Simulation summary

At the DFT-r2SCAN level, Zn2SnGeW2O12 (space group P-3) shows a ΔE_mix vs. P-31c ZnSnWO6 and P-31c ZnGeWO6 of -0.273 meV per atom.